Simulation summary

According to GGA-PBEsol, the (100) face of Zn2CuMgSe4 [I-42m] (5.6 Å slab) has a work function of 3.95 eV. At the DFT-LDA level, the (10-10) surface of Sc2Co3Si [P63/mmc] (12.9 Å film) shows a work function of 3.68 eV. According to r²SCAN, a film with its surfaces parallel to the (100) planes of Nb2Se (roughly 14 Å in thickness, outermost Nb sites occupied by Sb) has a work function of 4.19 eV. According to GGA-PBEsol, the (001) face of AlTa2 [I4_1/amd] (19.4 Å slab) has a work function of 4.61 eV. According to r²SCAN+SOC, the (001) surface of SrPdP [P213] (12.7 Å film) has a work function of 3.56 eV. According to GGA-PBEsol, the (110) face of Pd5Rh [P4/mmm] (7.7 Å slab) has a work function of 5.24 eV. At the BEEF-vdW level, the (010) face of NiPd2Te2 [Ibam] (22.5 Å slab) shows a work function of 4.73 eV. According to HSE, the (101) face of CuIrMg4 [P4/mmm] (9.1 Å slab) has a work function of 3.06 eV. At the HSE06+D3(BJ) level, a sheet of TaMo4S10 [Cm] (2 layers) shows a work function of 6.10 eV. At the HSE06+D3(BJ) level, a 2D form of Nb3Te2 [I4/mmm] (layer count 1) shows a work function of 3.79 eV. According to WC, the (110) face of PtSnGe [F-43m] (8.8 Å slab) (remark: doubtful) has a work function of 4.56 eV. According to v2-sregTM, a film with its surfaces parallel to the (100) planes of Cu8Au2Ge (slab thickness of about 13 Å, indexed in the ordered cell, Au atoms nearest the surface replaced with Hg) has a work function of 4.74 eV. At the GGA-PBEsol level, a film with its surfaces parallel to the (110) planes of Al3AgY4 (~10 Å thick) shows a work function of 3.40 eV. According to r²SCAN+rVV10, the (010) face of Cu2Mg5Ca [Immm] (8.2 Å slab) has a work function of 3.35 eV. At the r²SCAN level, the (100) face of InCu5 [Cmmm] (5.7 Å slab) shows a work function of 4.40 eV. At the optB88-vdW level, the (010) surface of MgIn3Sn2 [Cmmm] (21.4 Å film) shows a work function of 4.20 eV.